PBEsol predicts that a neutral hydrogen interstitial (H(i)) in ordered Si0.5Ge0.5 in Pm (32-atom supercell, Si-rich conditions) has a formation energy of 1.3 eV.

LDA gives a neutral Te-on-Mo antisite in MoVS2Te2 in P3m1 (24-atom cell, from the pure elements) (remark: doubtful: it includes the strain energy of another functional's geometry) a formation energy of 4.5 eV.